* V5WC3 (space group P3m1): DFT-PBEsol mean atomic volume 11 Å^3/atom
* trigonal In<sub>3</sub>NP<sub>2</sub> (space group P3m1): MS1 mean atomic volume 22 Å^3/atom
* orthorhombic TiWGe<sub>2</sub>Si<sub>2</sub> (space group F222): DFT-PBEsol mean atomic volume 14 Å^3/atom
* orthorhombic VAg<sub>2</sub> (space group Cmcm): DFT-r2SCAN (remark: not the ground state; doubtful) mean atomic volume 17 Å^3/atom